Calculated properties

Formula; Symmetry; Functional; Result
Pd14SnTe; P4/mmm; r2SCAN meta-GGA; "electrons per atom (filled shells, Pd 4d) 9.3; band centre from the Fermi level (filled shells, Pd 4d) -2.54 eV; electrons per atom (filled shells, Sn 5s) 1.3; band centre from the Fermi level (filled shells, Sn 5s) -8.30 eV; electrons per atom (filled shells, Sn 5p) 2.4; band centre from the Fermi level (filled shells, Sn 5p) -4.26 eV"
NaCd2ZnF8; Cmmm; r2SCAN meta-GGA; "electrons per atom (filled shells, Cd 4d) 9.9; band centre from the valence band top (filled shells, Cd 4d) -4.92 eV; electrons per atom (filled shells, Zn 3d) 9.7; band centre from the valence band top (filled shells, Zn 3d) -4.31 eV; electrons per atom (filled shells, F 2p) 5.7; band centre from the valence band top (filled shells, F 2p) -1.91 eV"
Cs6Au5I; C2/m; r2SCAN meta-GGA; "electrons per atom (filled shells, Cs 5p) 6.0; band centre from the valence band top (filled shells, Cs 5p) -7.66 eV; electrons per atom (filled shells, Au 5d) 10; band centre from the valence band top (filled shells, Au 5d) -1.23 eV; electrons per atom (filled shells, I 5p) 5.7; band centre from the valence band top (filled shells, I 5p) -1.16 eV"
FePaSi2O8; I-4m2; r2SCAN+U; "electrons per atom (filled shells, Si 3p) 0.8; band centre from the valence band top (filled shells, Si 3p) -4.00 eV; electrons per atom (filled shells, O 2p) 5.0; band centre from the valence band top (filled shells, O 2p) -2.46 eV"
Na2LaCeSe4; P2/m; r2SCAN+rVV10; "electrons per atom (filled shells, La 5d) 1.8; electrons per atom (filled shells, La 4f) 0.2; band centre from the valence band top (filled shells, La 4f) -2.13 eV; electrons per atom (filled shells, Ce 5d) 1.7; electrons per atom (filled shells, Ce 4f) 1.2; band centre from the valence band top (filled shells, Ce 4f) -0.22 eV"
C5H5CoN7O2; P21/c; r2SCAN+rVV10; "electrons per atom (filled shells, N 2p) 3.0; band centre from the valence band top (filled shells, N 2p) -5.39 eV; electrons per atom (filled shells, H 1s) 0.5; band centre from the valence band top (filled shells, H 1s) -7.16 eV"
MgNiSb; Pnma; r2SCAN meta-GGA; "electrons per atom (filled shells, Ni 3d) 9.0; band centre from the Fermi level (filled shells, Ni 3d) -1.82 eV; electrons per atom (filled shells, Sb 5s) 1.7; band centre from the Fermi level (filled shells, Sb 5s) -10.11 eV; electrons per atom (filled shells, Sb 5p) 4.3; band centre from the Fermi level (filled shells, Sb 5p) -3.64 eV"
La8ZnIn3; Cmc21; r2SCAN meta-GGA; "electrons per atom (filled shells, La 5d) 2.3; band centre from the Fermi level (filled shells, La 5d) -1.32 eV; electrons per atom (filled shells, La 4f) 0.1; band centre from the Fermi level (filled shells, La 4f) -0.86 eV; electrons per atom (filled shells, Zn 3d) 9.9; band centre from the Fermi level (filled shells, Zn 3d) -7.20 eV"
Sc8RhSn2; Immm; r2SCAN meta-GGA; "electrons per atom (filled shells, Sc 3d) 1.9; band centre from the Fermi level (filled shells, Sc 3d) -1.56 eV; electrons per atom (filled shells, Rh 4d) 8.3; band centre from the Fermi level (filled shells, Rh 4d) -3.25 eV; electrons per atom (filled shells, Sn 5s) 1.4; band centre from the Fermi level (filled shells, Sn 5s) -8.14 eV"
Ca2Zn3Ga4Ge; P-4m2; r2SCAN meta-GGA; "electrons per atom (filled shells, Zn 3d) 9.9; band centre from the Fermi level (filled shells, Zn 3d) -7.76 eV; electrons per atom (filled shells, Ga 4s) 1.4; band centre from the Fermi level (filled shells, Ga 4s) -6.53 eV; electrons per atom (filled shells, Ga 4p) 2.9; band centre from the Fermi level (filled shells, Ga 4p) -3.11 eV"
C9H14F5PSe; P-1; r2SCAN+rVV10; "electrons per atom (filled shells, C 2p) 2.7; band centre from the valence band top (filled shells, C 2p) -5.20 eV; electrons per atom (filled shells, H 1s) 0.7; band centre from the valence band top (filled shells, H 1s) -4.86 eV; electrons per atom (filled shells, P 3p) 2.4; band centre from the valence band top (filled shells, P 3p) -5.44 eV"
CePdSn; P-62m; r2SCAN meta-GGA; "electrons per atom (filled shells, Ce 5d) 2.1; band centre from the Fermi level (filled shells, Ce 5d) -2.54 eV; electrons per atom (filled shells, Ce 4f) 1.2; band centre from the Fermi level (filled shells, Ce 4f) -0.39 eV; electrons per atom (filled shells, Pd 4d) 9.2; band centre from the Fermi level (filled shells, Pd 4d) -3.65 eV"